Calculated properties

## Sc2S3 in C2/m
hybrid DFT (HSE06) results
calculated minimum direct energy gap: 2.53 eV
theoretical density: 2.91 g/cm³
decomposition energy ΔE_d (compound minus competing phases): -138 meV atom⁻¹
expt.: Sc2S3 (Fddd): band gap = 2.8 eV; Sc2S3 (orthorhombic, Fddd): density = 2.96 g/cm³ (powder, x-ray diffraction)

## rhombohedral RbBiTe2 in R-3m
hybrid DFT (HSE06) results
calculated minimum direct energy gap: 1.85 eV

## trigonal ScSeCl in P3m1
hybrid DFT (HSE06) results
calculated minimum direct energy gap: 3.65 eV

## orthorhombic NbO2I in Pnma
hybrid DFT (HSE06) results
calculated minimum direct energy gap: 1.90 eV